(110) Fe<sub>3</sub>GaAl<sub>2</sub> surface (P4/mmm), t<sub>film</sub> = 8.1 Å by HISS (remark: doubtful: it includes the strain energy of another functional's geometry) → surface energy σ 0.48 J m⁻²
SiGe2N4 (P21/m), (010) surface, 6.0 Å film by SCAN (remark: doubtful: it includes the strain energy of another functional's geometry) → surface energy σ 2.41 J m⁻²
(110) half-Heusler ZrPdGe surface (F-43m), t<sub>film</sub> = 4.3 Å by PBEsol → surface energy σ 1.84 J m⁻²
(001) Li<sub>2</sub>CuSn<sub>2</sub> surface (I4<sub>1</sub>/amd), t<sub>film</sub> = 9.6 Å by PET-OMat-S (machine-learned potential) → surface energy σ 0.78 J m⁻²
(110) Ba<sub>2</sub>PN<sub>3</sub> surface (Cmcm), t<sub>film</sub> = 16.4 Å by PET-OMat-S (machine-learned potential) → surface energy σ 0.64 J m⁻²
(100) Mo<sub>2</sub>CoB<sub>2</sub> surface (Immm), t<sub>film</sub> = 11.0 Å by PBEsol → surface energy σ 4.28 J m⁻²
(001) ScZnIn<sub>2</sub> surface (Cmcm), t<sub>film</sub> = 12.4 Å by r2SCAN+rVV10 → surface energy σ 1.08 J m⁻²
(110) RbNa<sub>2</sub>Bi surface (Fm-3m), t<sub>film</sub> = 8.5 Å by HSE06 → surface energy σ 0.34 J m⁻²
(101) CoPt surface (I4<sub>1</sub>/amd), t<sub>film</sub> = 10.0 Å by LDA (remark: doubtful: it includes the strain energy of another functional's geometry) → surface energy σ 3.17 J m⁻²
(100) Rb<sub>2</sub>PdH<sub>4</sub> surface (I4/mmm), t<sub>film</sub> = 12.0 Å by HSE06 → surface energy σ 0.21 J m⁻²
Ti6VRh5 (Cmmm), (010) surface, 6.4 Å film by r²SCAN → surface energy σ 1.99 J m⁻²
(101) LaRhSb<sub>2</sub> surface (P4/nmm), t<sub>film</sub> = 12.0 Å by HSE06 (remark: doubtful: it includes the strain energy of another functional's geometry) → surface energy σ 0.68 J m⁻²
CdZn3Te4 (R3m), (11-20) surface, 4.4 Å film by PET-OMat-S (machine-learned potential) → surface energy σ 0.16 J m⁻²
(001) YIrO<sub>4</sub> surface (P2<sub>1</sub>/c), t<sub>film</sub> = 7.2 Å by PBEsol → surface energy σ 1.29 J m⁻²
(110) Li<sub>2</sub>BrI surface (I-42d), t<sub>film</sub> = 8.6 Å by PBEsol → surface energy σ 0.17 J m⁻²
(11-20) Cd<sub>2</sub>HgS<sub>3</sub> surface (P3m1), t<sub>film</sub> = 8.3 Å by SCAN (remark: doubtful: it includes the strain energy of another functional's geometry) → surface energy σ 0.37 J m⁻²
ScGaAl2O6 (P-3m1), (10-10) surface, 10.9 Å film by MACE-MPA-0 (machine-learned potential) → surface energy σ 1.09 J m⁻²
(110) YSc<sub>4</sub>Pd<sub>5</sub> surface (P4/mmm), t<sub>film</sub> = 7.0 Å by PBEsol → surface energy σ 1.27 J m⁻²
(10-10) PbSe surface (P6<sub>3</sub>/mmc), t<sub>film</sub> = 14.6 Å by PET-OMAD-S (machine-learned potential) → surface energy σ 0.34 J m⁻²
(101) PdIn<sub>4</sub> surface (P4/nbm), t<sub>film</sub> = 6.4 Å by MACE-MPA-0 (machine-learned potential) → surface energy σ 0.53 J m⁻²
CaRu4Sn6 (I-42m), (001) surface, 4.9 Å film by HSE06 (remark: doubtful: it includes the strain energy of another functional's geometry) → surface energy σ 1.49 J m⁻²
(11-20) Ba<sub>2</sub>Pt<sub>6</sub>AlP surface (R-3m), t<sub>film</sub> = 13.1 Å by r2SCAN+SOC (remark: doubtful: it includes the strain energy of another functional's geometry) → surface energy σ 1.08 J m⁻²
(001) anticotunnite Mg<sub>2</sub>Si surface, t<sub>film</sub> = 12.0 Å by PET-OMAD-S (machine-learned potential) → surface energy σ 0.86 J m⁻²
In2Al3P2As3 (C2), (100) surface, 9.1 Å film by HSE06 → surface energy σ 1.01 J m⁻²